First-principles data

We ran HSE06+D3(BJ) on an O vacancy near the interface of amorphous SiO2 on monolayer MoS2 (3.5 Å into the amorphous SiO2 from interface 2, at a site bonded to 2 Si) (remark: one site in one model; a metastable level; includes a wider rearrangement of the stack; not converged with the cell's size; this method missed its lab check) and found that its optical charge transition level from +1 to +2 with respect to the VBM of single-layer MoS2, positive upward is -0.36 eV, its relaxation energy after the vertical transition from charge +1 to +2 is 1.07 eV and its ΔQ (+2/+1) is 4.9 amu^½ Å.

We ran ωB97X-D3(BJ) on the gas-phase silylation Pt(MeCp)(CH3)3 + Si2Cl6 → Pt(SiCl3)(MeCp)(CH3)2 + SiCl3CH3 and found that its ΔS‡ (298 K, 1 bar, singlet path, vs. separated reactants) is -210.1 J/(mol K) and its zero-point energy correction to the activation enthalpy from separated reactants (singlet pathway) is 3.7 kJ/mol.

When the aqueous conversion of [MoO(C6H4O2)(C6H5O2)2] (distorted octahedral, singlet, ligand bound by 4 phenolic O and 1 phenolic OH, protonated at coordinated phenolic O and phenolic O) to [MoO(C6H4O2)(C6H5O2)(C6H6O2)(OH)] (octahedral, singlet, ligand bound by 3 phenolic O and 1 phenolic OH, protonated at coordinated phenolic O and phenolic O ×2) (balanced by liquid water; ligand, in any protonation state: catecholate) is calculated with LC-ωPBE-D3(BJ)/SMD//B3LYP-D4 with no outer waters (remark: not checked against measurements), the standard Gibbs energy change (ΔG°, 25 °C) is 13.5 kJ/mol.

When a hydrogen interstitial complexed with a magnesium atom occupying a silicon lattice site in β-N4Si3 [P63/m] (net spin 1 μB at charge 0 and 0 μB at charge -1, in a metastable form at charge 0) is calculated with HISS (remark: from an extrapolated curve; such values missed their lab check), the reorganization energy in charge state 0, from the optimized geometry of charge state -1 is 0.89 eV and the Huang–Rhys factor in charge state 0, starting from the geometry of charge state -1 is 12.

When the Mg-decorated Σ13 [-111](431) symmetrical tilt boundary in fcc copper (substituting for Cu, 1.02 solute atoms per nm²) is calculated with LAK + Landauer transport (remark: the same calculation in r2SCAN missed its lab check on pure metals' clean boundaries; may not be converged), the solute-induced increase in specific grain boundary resistance is -0.004 fΩ m², the specific resistance (resistance × area) is 0.142 fΩ m², the mean electron reflection probability is 14.1 % and the Landauer conductance per unit cross-sectional area is 0.9912 ×10¹⁵ S/m².

We ran HISS on a Ga dangling bond (backed by three N) with Ge in place of the Ga near the interface of Si3N4 on the polar faces of Al0.25Ga0.75N (0.6 Å into the Al0.25Ga0.75N from interface 1, the metal face, (0001), of Al0.25Ga0.75N against Si3N4) (remark: one site in one model; one charge is only metastable; the carrier is trapped on other atoms nearby; the same calculation in HSE06 missed its lab check) and found that its defect transition level (-1/-2) above E_V of Al0.25Ga0.75N is 4.78 eV.

We ran r2SCAN meta-GGA on layered hexagonal (held flat) AlN with Y on 33.3% of the cation sites (clamped to the wurtzite phase's (0001) plane at 0% biaxial strain, one quasi-random Al32Y16N48 cell) (remark: not checked against measurements) and found that its energy referenced to the wurtzite film is 334.9 meV per formula unit.

We ran DFT (PBEsol) on Mg diffusion along the coincidence interface of Cu(001) with TiN(001) (matched at 13:9 surface cells, rotated by 33.7°, TiN strained by 1.5% and 1.5%) (remark: the same calculation in r2SCAN missed its lab check; an idealized interface) and found that its sum of migration energy along [110] and any defect formation energy is 1.28 eV, its sum of migration energy along [-110] and any defect formation energy is 1.28 eV, its activation energy difference relative to bulk diffusion, along the easiest direction is -0.60 eV and its difference between grain-boundary and bulk activation energies plus segregation energy (lowest-barrier direction) is -1.31 eV.

When one H2O molecule in a-Na2Si2O5 (at one cell's lowest site, centred 2.28 Å from the nearest atom of the undisturbed glass, closest contact H to O 1.58 Å) is calculated with r2SCAN on r2SCAN+rVV10 geometries (remark: not checked against measurements; a learned potential made the glass; bonds of the glass change; for the intact gas, which may also react with the glass), the solution energy E_sol (gas-phase reference, negative = bound) is -1.01 eV.

When WOF4(ads) → WOF3(ads) + F(ads) on WSi2(112) (tetragonal, Si termination, O precoverage 12.1 nm⁻²) (1.24 nm² cell) is calculated with RPBE//rev-vdW-DF2 (remark: the surface itself rearranges; the layer rearranges into a higher form than its reference, and a lower one may exist; the barrier may be too high, as the path starts above the reactants' lowest state; may include a further rebuilding of the surface; DFT didn't follow the whole path; an earlier saddle may be higher), the E_a of the reverse step, with the products adsorbed apart as the reference is 1.19 eV.

When zinc-doped zinc blende BeO, 33.3 at.% on the cation sublattice (stress-free, one quasi-random Be32Zn16O48 cell) is calculated with r2SCAN+rVV10, the cell volume normalised by the number of cation sites is 16.49 Å^3.

When the reaction CH3* → CH2* + H* on Si-terminated PtSi(011) (axes b < a < c) precovered with 15.8 Si per nm² (1.58 nm² cell) is calculated with harmonic transition-state theory on r2SCAN+rVV10//rev-vdW-DF2 (remark: the same calculation in rev-vdW-DF2 missed its lab check on clean surfaces' barriers; the surface itself rearranges; the layer rearranges into a lower form than its reference; the barrier may be too high, as the path starts above the reactants' lowest state; the search may have missed a lower arrangement of the layer), the log₁₀ of the forward rate constant k_f (s⁻¹) at 200 °C is -11.1, the log₁₀ of the forward rate constant k_f (s⁻¹) at 300 °C is -7.0 and the log₁₀ of the forward rate constant k_f (s⁻¹) at 400 °C is -4.1.